Simulation summary

| Crystal | Space group | Theory | Result |
|---|---|---|---|
| AgNi2S3 | P-3m1 | r2SCAN meta-GGA | nearest neighbours (Ni–S) 2.18 Å; nearest neighbours (Ag–Ni) 2.71 Å |
| Ti5Ir4Pd | P4/mmm | r2SCAN meta-GGA | nearest neighbours (Ti–Ir) 2.66 Å; nearest neighbours (Ti–Pd) 2.80 Å |